formula & case & theory & remark & electrostatic potential difference (top vacuum minus bottom vacuum) [V] \\
\hline
single HfS2 sheet placed on a single polar sheet of CuInP2Se6 & √3×√3 on 1×1 cells, rotated by 30°, the polar layer strained to fit, the polar layer's dipole towards HfS2, which lies on its side with the Cu & rev-vdW-DF2 & not checked against measurements; rough, as the gap is nearly or fully closed & 0.171 \\
AlTe monolayer with the GaSe structure on polar monolayer In2S3 with the α-In2Se3 structure & 1×1 on 1×1 cells, the polar layer strained to fit, the polar layer's dipole away from GaSe-type AlTe, which lies on its sixfold side & HSE06-D3(BJ) on r2SCAN+rVV10 geometries & not checked against measurements & -1.072 \\
single PtSe2 sheet placed on a single polar sheet of CuBiP2Se6 & √3×√3 on 1×1 cells, rotated by 30°, the polar layer strained to fit, the polar layer's dipole away from PtSe2, which lies on its side without the Cu & HSE06-D3(BJ) on r2SCAN+rVV10 geometries & not checked against measurements & -0.374 \\
monolayer GaInSeTe2 in the α-In2Se3 structure (bottom to top: Te-Ga-Se-In-Te) & the polar form is the one with its fourfold metal below, in the reversed form with its fourfold metal above, on the polar form's lattice & r2SCAN+rVV10 & not checked against measurements; the reversed form is unstable & 0.846 \\